{"compound": "InZrN2", "space_group": "P4/mmm", "method": "HSE12", "computed band gap [eV]": 0.00}
{"compound": "Pb₈Se₅STe₂", "space_group": "No. 22", "method": "PET-MAD-S 1.6 (machine-learned potential)", "formation enthalpy [eV/atom]": -0.62}
{"compound": "Sb₄Al₃PAs₆", "space_group": "No. 160", "method": "PBEsol", "formation enthalpy [eV/atom]": 0.02}
{"compound": "Ag₈Ni", "space_group": "No. 139", "method": "EAM (force field)", "c44 [GPa]": 53.03, "Poisson's ratio νH in the Hill approximation": 0.358, "polycrystalline P-wave velocity [km s⁻¹]": 3.926, "speed of sound (shear waves, polycrystal) [km s⁻¹]": 1.848, "Debye characteristic temperature from elastic data [K]": 243.0}
{"compound": "Ba₂Nb₅O₉", "space_group": "No. 123", "system": "(001) in-plane biaxial strain of +1%", "method": "WC", "near-Fermi-level density of states (DOS, window half-width ≈ 0.4 eV) [states/eV per atom]": 0.211}
{"compound": "As₄SO₇", "space_group": "No. 2", "method": "r2SCAN+D3(BJ)", "average electron effective mass [m_0]": 1.07}
{"compound": "BaAgPO₄", "space_group": "No. 82", "method": "PBEsol", "average electron effective mass [m_0]": 0.56}
{"compound": "ε-NbN", "method": "PBEsol", "near-Fermi-level density of states (DOS, window half-width ≈ 0.2 eV) [states/eV per atom]": 0.568}
{"compound": "MgPb₃Sn₂S₆", "space_group": "No. 156", "system": "at the lattice parameters of MgPb₃Sn₂Se₆", "method": "PBEsol", "remark": "doubtful: the gap is so narrow that the bands may be inverted", "harmonic mean of the directional hole effective masses [m_0]": 0.184}
{"compound": "BePb₃S₄", "space_group": "No. 215", "system": "at the lattice parameters of BeCd₃S₄", "method": "r2SCAN", "mean nearest-neighbour (NN) spacing [angstrom]": 2.209, "average nearest-neighbor distance at the 4-coordinate Pb site [angstrom]": 2.632}
{"compound": "TaPd₂In", "space_group": "No. 123", "system": "at the lattice parameters of ZrPd₂In", "method": "HSE06", "near-Fermi-level density of states (DOS, window half-width ≈ 0.2 eV) [states/eV per atom]": 0.378, "average Fermi velocity [10⁵ m/s]": 5.660, "shear modulus (VRH average) [GPa]": 31.18, "E_VRH [GPa]": 85.24, "c11 [GPa]": 151.0, "c12 [GPa]": 112.2}
{"compound": "AuIF₆", "space_group": "No. 225", "method": "LDA (VWN)", "computed band gap [eV]": 0.44}
{"compound": "CdSn₂Zn₃O₆", "space_group": "No. 99", "method": "HSE06", "computed band gap [eV]": 0.60}
{"compound": "V₆GeGa", "space_group": "No. 200", "system": "at 6 GPa", "method": "PET-OMat-S (machine-learned potential)", "cell volume per atom [Å^3/atom]": 13.1}
{"compound": "Y₆N₅F", "space_group": "No. 12", "system": "(001) in-plane biaxial strain of -1%", "method": "r2SCAN", "computed band gap [eV]": 0.00}
{"compound": "Nb₂VSe₄Te₂", "space_group": "No. 156", "method": "r2SCAN+rVV10", "near-Fermi-level density of states (DOS, window half-width ≈ 0.2 eV) [states/eV per atom]": 0.722, "spin polarization near the Fermi level [%]": -1.47, "maximum local spin moment [Bohr magnetons]": 1.229}
{"compound": "La4As2SSe2", "space_group": "C2/m", "system": "+1% uniaxial strain along [010]", "method": "r2SCAN", "first-shell S bond distance (max.) [angstrom]": 2.852, "mean strain normal to the load axis [%]": -0.170}
{"compound": "La3Co2Sn7", "space_group": "Cmmm", "method": "r2SCAN", "near-Fermi-level density of states (DOS, window half-width ≈ 0.4 eV) [states/eV per atom]": 0.578}
{"compound": "Pb4SrTe5", "space_group": "R-3m", "method": "PBEsol", "cell volume per atom [Å^3/atom]": 34.1}
{"compound": "MgVRh₂", "space_group": "No. 225", "method": "r2SCAN+SOC", "near-Fermi-level density of states (DOS, window half-width ≈ 0.2 eV) [states/eV per atom]": 0.968, "maximum local spin moment [Bohr magnetons]": 0.855, "maximum absolute m_orb over all atomic sites [Bohr magnetons]": 0.016}
{"compound": "BaZnSb₂", "space_group": "No. 139", "method": "vdW-DF2", "near-Fermi-level density of states (DOS, window half-width ≈ 0.2 eV) [states/eV per atom]": 0.222}
{"compound": "MnFeGe2", "space_group": "P4/mmm", "system": "-0.75% biaxial strain in the (100) plane", "method": "r2SCAN", "remark": "doubtful: this method may have relaxed the cell to another structure than the given one", "total magnetic moment per atom [μB per atom]": 1.19}
{"compound": "ZrNbMnFe", "space_group": "No. 216", "method": "PET-OMat-S (machine-learned potential)", "cell volume per atom [Å^3/atom]": 15.1}
{"compound": "In₂Ga₅P₆Sb", "space_group": "No. 160", "method": "LDA", "remark": "doubtful: it includes the strain energy of another functional's geometry", "formation enthalpy [eV/atom]": -0.26}